* NbPd14Ag (P4/mmm), point defect Pt_Pd (site 1 of 5), site fraction 1/28: HSE06 DOS within ~0.4 eV of EF 0.655 states/eV per atom
* MnRh3Ga2 (P2/m): r2SCAN DOS within ~0.4 eV of EF 0.276 states/eV per atom, near-EF spin polarization 26.37 %, highest spin magnetic moment among all atomic sites 4.041 μ_B